With DFT-r2SCAN, we obtain for rhombohedral cobalt aluminum selenide (Co3Al2Se6) [R3] (spin-parallel state) a net spin moment of 0.82 μB per atom.

With r2SCAN+rVV10, we obtain for rhombohedral Ta-Co-Ag compound Ta4Co7Ag [R-3m] (ε_[1-100] = -3%, uniaxial) a net spin moment of 0.92 μB per atom.

With HLE16, we obtain for C2H8MnN2O4Te2 [P21/c] (at 8 GPa) a net spin moment of 0.26 μB per atom.

Calculations on trigonal Pd-Ni compound PdNi2 [P-3m1] with DFT (LDA) yield a net spin moment of 0.52 μB per atom.

With DFT-r2SCAN, we obtain for orthorhombic Co-Ni-Pd compound Co4Ni2Pd3 [Immm] (lattice fixed to that of Ir4Ni2Pd3) a net spin moment of 1.15 μB per atom.

Calculations on tetragonal Ti-Fe-In compound TiFe2In [P4/mmm] with DFT-r2SCAN (remark: doubtful) yield a net spin moment of 0.97 μB per atom.

With DFT-HSE06, we obtain for rhombohedral barium osmium fluoride (BaOsF6) [R-3] a net spin moment of 0.25 μB per atom.

With DFT-HSE06, we obtain for rhombohedral rubidium cerium sulfide (RbCeS2) [R-3m] a net spin moment of 0.25 μB per atom.

With rMS-RPBEl, we obtain for hexagonal samarium nickel boride (SmNi3B2) [P6/mmm] a net spin moment of 1.00 μB per atom.

With DFT-PBEsol, we obtain for MnGe4S5 [I4] (spins alternating (110) planes) a net spin moment of 0.00 μB per atom.

With DFT-r2SCAN, we obtain for rhombohedral molybdenum chromium nitride (Mo3CrN4) [R-3m] (remark: doubtful) a net spin moment of 0.38 μB per atom.

With rev-vdW-DF2, we obtain for trigonal V3Se2Te4 [P3m1] (FM) a net spin moment of 0.28 μB per atom.

With DFT-PBEsol, we obtain for trigonal Ir-Ni-Ag compound IrNi4Ag [P3m1] a net spin moment of 0.48 μB per atom.

With DFT-r2SCAN, we obtain for tetragonal Ta-Mn-Ni compound TaMnNi2 [I4/mmm] a net spin moment of 0.73 μB per atom.

Calculations on cubic Fe-Al compound Fe5Al3 [Im-3m] (+2% biaxial strain parallel to (001), zero out-of-plane strain) with DFT-HSE06 yield a net spin moment of 1.63 μB per atom.

Calculations on CoNiFe6 [Cmmm] with DFT-PBEsol yield a net spin moment of 2.06 μB per atom.